Calculated properties

Task: estimate the r2SCAN+rVV10 result for Ba2ScHfSe6 [#225].
Answer: permittivity at 633 nm (ε1) 9.7 and permittivity at 633 nm (ε2) 3.2

Task: estimate the r2SCAN result for Pd3PtAg4 [#71].
Answer: permittivity at 633 nm (ε1) -8.6 and permittivity at 633 nm (ε2) 14

Task: estimate the r2SCAN result for ZrPdP [#189].
Answer: permittivity at 633 nm (ε1) 6.7 and permittivity at 633 nm (ε2) 16

Q: What does r2SCAN give for BaMg6Cd2 [P4/mmm]?
A: The permittivity at 633 nm (ε1) is -16 and the permittivity at 633 nm (ε2) is 14.

Task: estimate the r2SCAN result for SrZn2Ge2 [#139].
Answer: permittivity at 633 nm (ε1) 7.5 and permittivity at 633 nm (ε2) 26

Task: estimate the r2SCAN result for La2Au3Ga2 [#63].
Answer: permittivity at 633 nm (ε1) -3.3 and permittivity at 633 nm (ε2) 20

Q: What does r2SCAN give for Y2Co3Al14 [P63/mmc]?
A: The permittivity at 633 nm (ε1) is 0.80 and the permittivity at 633 nm (ε2) is 30.

Q: What does r2SCAN give for PaBe13 [#226]?
A: The permittivity at 633 nm (ε1) is 7.6 and the permittivity at 633 nm (ε2) is 21.

Q: What does r2SCAN give for MgIn2Ga [P4/mmm]?
A: The permittivity at 633 nm (ε1) is -39 and the permittivity at 633 nm (ε2) is 20.

Task: estimate the r2SCAN result for Ni3Pb2S2 [#166].
Answer: permittivity at 633 nm (ε1) 5.1 and permittivity at 633 nm (ε2) 17

Q: What does r2SCAN give for LaYCu [#107]?
A: The permittivity at 633 nm (ε1) is -6.1 and the permittivity at 633 nm (ε2) is 15.

Q: What does r2SCAN give for MgCu8In3 [#156]?
A: The permittivity at 633 nm (ε1) is -21 and the permittivity at 633 nm (ε2) is 31.

Q: What does r2SCAN give for ScNiRu2C [#123]?
A: The permittivity at 633 nm (ε1) is 5.3 and the permittivity at 633 nm (ε2) is 23.

Q: What does r2SCAN+rVV10 give for AuGeTe4 [#12]?
A: The permittivity at 633 nm (ε1) is -26 and the permittivity at 633 nm (ε2) is 16.

Q: What does r2SCAN give for Ca2GaN [#63]?
A: The permittivity at 633 nm (ε1) is 5.6 and the permittivity at 633 nm (ε2) is 13.

Q: What does r2SCAN give for TiNiCuIn [#216]?
A: The permittivity at 633 nm (ε1) is 6.3 and the permittivity at 633 nm (ε2) is 14.

Task: estimate the r2SCAN result for MgZrAu2 [#123].
Answer: permittivity at 633 nm (ε1) -4.5 and permittivity at 633 nm (ε2) 11

Q: What does r2SCAN give for Zr2CuAg [Pmma]?
A: The permittivity at 633 nm (ε1) is 6.0 and the permittivity at 633 nm (ε2) is 27.

Q: What does r2SCAN give for MoFeSi [#216]?
A: The permittivity at 633 nm (ε1) is 0.17 and the permittivity at 633 nm (ε2) is 51.

Q: What does r2SCAN give for Ca2Ag3Ge [Fmmm]?
A: The permittivity at 633 nm (ε1) is -8.2 and the permittivity at 633 nm (ε2) is 11.

Task: estimate the r2SCAN result for CaIrPd [Imma].
Answer: permittivity at 633 nm (ε1) -8.6 and permittivity at 633 nm (ε2) 21

Q: What does r2SCAN+rVV10 give for Ca2IrSi [#160]?
A: The permittivity at 633 nm (ε1) is -1.5 and the permittivity at 633 nm (ε2) is 8.1.

Q: What does r2SCAN give for Ti2MoB2 [#127]?
A: The permittivity at 633 nm (ε1) is 3.0 and the permittivity at 633 nm (ε2) is 18.

Q: What does r2SCAN give for PtGe [#12]?
A: The permittivity at 633 nm (ε1) is -4.2 and the permittivity at 633 nm (ε2) is 20.

Q: What does r2SCAN give for Ti6ZnBi [#187]?
A: The permittivity at 633 nm (ε1) is -0.75 and the permittivity at 633 nm (ε2) is 21.

Task: estimate the r2SCAN result for Zr5Te4 [I4/m].
Answer: permittivity at 633 nm (ε1) -0.88 and permittivity at 633 nm (ε2) 13

Q: What does r2SCAN+rVV10 give for SrCaSn2As2 [#99]?
A: The permittivity at 633 nm (ε1) is 5.4 and the permittivity at 633 nm (ε2) is 9.7.

Q: What does r2SCAN give for La2NiAg [#11]?
A: The permittivity at 633 nm (ε1) is -5.0 and the permittivity at 633 nm (ε2) is 18.

Task: estimate the r2SCAN result for Cs3RbTl2F9 [#164].
Answer: permittivity at 633 nm (ε1) 1.8 and permittivity at 633 nm (ε2) 0.74

Q: What does r2SCAN give for SrRhPdGe2 [P4/nmm]?
A: The permittivity at 633 nm (ε1) is -6.7 and the permittivity at 633 nm (ε2) is 16.

Q: What does r2SCAN give for Cr2AlB2 [P4/mbm]?
A: The permittivity at 633 nm (ε1) is 8.9 and the permittivity at 633 nm (ε2) is 33.

Task: estimate the r2SCAN result for LaSb2O6 [P-31m].
Answer: permittivity at 633 nm (ε1) 4.0 and permittivity at 633 nm (ε2) 1.4